Within PBE0@PBE, YInAlN3 (I4mm) (at 5 GPa) is found to have a calculated smallest direct gap of 2.901 eV.

Within HSE06@PBE, HfSnO4 (Cmmm) (-1.5% biaxial strain in the (001) plane) is found to have a calculated smallest direct gap of 4.311 eV.